With TASK on r2SCAN+rVV10 geometries, we obtain for a shorted capacitor of wurtzite Al0.67Sc0.33N (0001) between Ti-ended TiN(111) electrodes (8 cation planes thick, ordered alloy with zigzag chains of the rarer cation, rock-salt TiN strained to fit the film, abrupt single-domain model, with Pt in place of the metal of the electrode's first plane at its top interface, polarized toward the top interface) (remark: not checked against measurements; the electrode is strained by up to 5.6%; an electrode reconstructed) a ΔΦ_Bn at the top interface vs. the unmodified interface of 0.68 eV.